{"formula": "CoCuIn", "sg": "I4mm, no. 107", "case": "under an applied pressure of 8 GPa", "xc": "WC", "density of states within about 0.2 eV of the Fermi level [states/eV per atom]": 0.657, "mean Fermi velocity [10⁵ m/s]": 2.950}
{"formula": "BiSbTe3", "sg": "R3m, no. 160", "xc": "MS-PBEl", "remark": "doubtful: it relaxed to a cell whose proportions differ from the given one's by over 8%", "density of states within about 0.2 eV of the Fermi level [states/eV per atom]": 0.487}
{"formula": "Ba2DyBiO6", "sg": "Fm-3m, no. 225", "case": "under an applied pressure of 4 GPa", "xc": "PBEsol+SOC", "density of states within about 0.2 eV of the Fermi level [states/eV per atom]": 0.368, "largest spin moment on one atom [μB]": 4.809, "largest orbital moment on one atom, in size [μB]": 2.150}
{"formula": "NbMo2S3Te2Se", "sg": "Cm, no. 8", "xc": "rVV10", "density of states within about 0.2 eV of the Fermi level [states/eV per atom]": 0.376}
{"formula": "Sc2PdGa2", "sg": "Amm2", "xc": "r2SCAN meta-GGA", "density of states within about 0.2 eV of the Fermi level [states/eV per atom]": 0.578}
{"formula": "Ta2CuCS2", "sg": "P3m1, no. 156", "xc": "DFT (PBEsol)", "density of states within about 0.2 eV of the Fermi level [states/eV per atom]": 0.247, "shear modulus (Hill average) [GPa]": 81.36, "Young's modulus (Hill average) [GPa]": 211.9, "elastic constant C11 [GPa]": 283.1, "elastic constant C12 [GPa]": 94.59, "elastic constant C13 [GPa]": 135.6}
{"formula": "BaTiSe3", "sg": "P63/mmc", "xc": "DFT-LDA", "remark": "doubtful", "density of states within about 0.2 eV of the Fermi level [states/eV per atom]": 0.376}
{"formula": "1T-Nb2CS2", "sg": "P-3m1, no. 164", "case": "+0.75% shear deformation between [1-100] and [0001]", "xc": "rev-vdW-DF2", "density of states within about 0.2 eV of the Fermi level [states/eV per atom]": 0.288, "energy relative to the unstrained cell [meV/atom]": 0.058, "shear stress [GPa]": 0.149}